First-principles data

G0W0 with spin-orbit coupling predicts that AlGeAsO$_6$ (No. 102) has a calculated bandgap energy of 4.86 eV.

r²SCAN gives GaCsTeS (No. 9) a calculated bandgap energy of 2.62 eV.

r²SCAN predicts that ordered Sc$_{0.5}$In$_{0.5}$N (No. 141) has a calculated bandgap energy of 1.91 eV.

r²SCAN gives Ir$_2$Ca$_3$ (No. 148) a calculated bandgap energy of 0.00 eV.

HSE gives Mg$_8$PbSi$_7$F$_{48}$ (No. 148) a calculated bandgap energy of 6.41 eV.

HSE predicts that Cr$_6$Lu$_3$LaO$_{24}$ (No. 2) has a calculated bandgap energy of 3.92 eV.

HSE predicts that SnCaRb$_2$O$_4$ (No. 58) has a calculated bandgap energy of 3.98 eV.

HSE predicts that As2O5 (Pnma) has a calculated bandgap energy of 3.31 eV.

r²SCAN predicts that ordered Mg$_{0.625}$Zn$_{0.375}$O (No. 123) has a calculated bandgap energy of 2.73 eV.

HSE predicts that In6W4Se17 (P312) has a calculated bandgap energy of 0.00 eV.

HSE gives CaCdBeSO$_4$F$_4$ (No. 51) a calculated bandgap energy of 5.95 eV.

HSE gives WNbCsO$_5$F$_2$ (No. 31) a calculated bandgap energy of 3.32 eV.